First-principles data

## ordered Cd$_{0.25}$Zn$_{0.75}$S [P-43m, #215], temperature: 300, carriers: holes, doping: 19
r²SCAN results
AMSET hole mobility along the second-best axis at 300 K: 20 cm²/(V s)
fraction of hole scattering due to polar phonons in the pure crystal at 300 K: 91 %
Fröhlich scattering rate for holes in the pristine material at 300 K: 79.8 per ps
μ$_h$ (p = 10¹⁹ cm⁻³, 300 K, AMSET): 20 cm²/(V s)
AMSET electrical conductivity at 300 K for a hole concentration of 10¹⁹ cm⁻³: 32 S/cm
maximum p-type power factor along the best axis at 300 K from AMSET: 30.0 μW/(cm K²)

## HfSnS$_3$ [Pnma, #62], temperature: 300, carriers: holes, doping: 19
r²SCAN results
AMSET hole mobility along the second-best axis at 300 K: 21 cm²/(V s)
fraction of hole scattering due to polar phonons in the pure crystal at 300 K: 96 %
Fröhlich scattering rate for holes in the pristine material at 300 K: 129.3 per ps
μ$_h$ (p = 10¹⁹ cm⁻³, 300 K, AMSET): 15 cm²/(V s)
AMSET electrical conductivity at 300 K for a hole concentration of 10¹⁹ cm⁻³: 25 S/cm
maximum p-type power factor along the best axis at 300 K from AMSET: 4.0 μW/(cm K²)

## AgCd$_2$AlSe$_4$ [Pmn2$_1$, #31], temperature: 300, carriers: holes, doping: 19
r²SCAN results
AMSET hole mobility along the second-best axis at 300 K: 9 cm²/(V s)
fraction of hole scattering due to polar phonons in the pure crystal at 300 K: 94 %
Fröhlich scattering rate for holes in the pristine material at 300 K: 107.3 per ps
μ$_h$ (p = 10¹⁹ cm⁻³, 300 K, AMSET): 16 cm²/(V s)
AMSET electrical conductivity at 300 K for a hole concentration of 10¹⁹ cm⁻³: 26 S/cm
maximum p-type power factor along the best axis at 300 K from AMSET: 9.9 μW/(cm K²)

## GeS$_2$ [P4$_2$/nmc, #137], temperature: 300, carriers: holes, doping: 19
r²SCAN results
AMSET hole mobility along the second-best axis at 300 K: 22 cm²/(V s)
fraction of hole scattering due to polar phonons in the pure crystal at 300 K: 83 %
Fröhlich scattering rate for holes in the pristine material at 300 K: 92.1 per ps
μ$_h$ (p = 10¹⁹ cm⁻³, 300 K, AMSET): 12 cm²/(V s)
AMSET electrical conductivity at 300 K for a hole concentration of 10¹⁹ cm⁻³: 19 S/cm
maximum p-type power factor along the best axis at 300 K from AMSET: 66.0 μW/(cm K²)

## karrooite (MgTi$_2$O$_5$), temperature: 300, carriers: holes, doping: 19
r2SCAN+U results
AMSET hole mobility along the second-best axis at 300 K: 9 cm²/(V s)
fraction of hole scattering due to polar phonons in the pure crystal at 300 K: 90 %
Fröhlich scattering rate for holes in the pristine material at 300 K: 36.5 per ps
μ$_h$ (p = 10¹⁹ cm⁻³, 300 K, AMSET): 15 cm²/(V s)
AMSET electrical conductivity at 300 K for a hole concentration of 10¹⁹ cm⁻³: 24 S/cm
maximum p-type power factor along the best axis at 300 K from AMSET: 27.0 μW/(cm K²)

## HgBeS$_2$ [I-42d, #122], temperature: 300, carriers: holes, doping: 19
r²SCAN results
AMSET hole mobility along the second-best axis at 300 K: 10 cm²/(V s)
fraction of hole scattering due to polar phonons in the pure crystal at 300 K: 98 %
Fröhlich scattering rate for holes in the pristine material at 300 K: 158.2 per ps
μ$_h$ (p = 10¹⁹ cm⁻³, 300 K, AMSET): 20 cm²/(V s)
AMSET electrical conductivity at 300 K for a hole concentration of 10¹⁹ cm⁻³: 33 S/cm
maximum p-type power factor along the best axis at 300 K from AMSET: 19.6 μW/(cm K²)

## BaHoAgSe3 [Cmcm], temperature: 300, carriers: holes, doping: 19
r²SCAN results
AMSET hole mobility along the second-best axis at 300 K: 17 cm²/(V s)
fraction of hole scattering due to polar phonons in the pure crystal at 300 K: 100 %
Fröhlich scattering rate for holes in the pristine material at 300 K: 146.3 per ps
μ$_h$ (p = 10¹⁹ cm⁻³, 300 K, AMSET): 41 cm²/(V s)
AMSET electrical conductivity at 300 K for a hole concentration of 10¹⁹ cm⁻³: 66 S/cm
maximum p-type power factor along the best axis at 300 K from AMSET: 12.6 μW/(cm K²)